First-principles data

r²SCAN+U run on Mn₃Ga₂O₈ (C2/m) finished: elastic tensor component C44 = 78.7 GPa, elastic tensor component C55 = 60.8 GPa, elastic tensor component C66 = 32.9 GPa, elastic tensor component C15 = 2.8 GPa, elastic tensor component C25 = -23.4 GPa, elastic tensor component C35 = -31.8 GPa
DFT (r2SCAN) run on Sr₄Ag (Fdd2) finished: elastic tensor component C44 = 7.3 GPa, elastic tensor component C55 = 3.7 GPa, elastic tensor component C66 = 5.6 GPa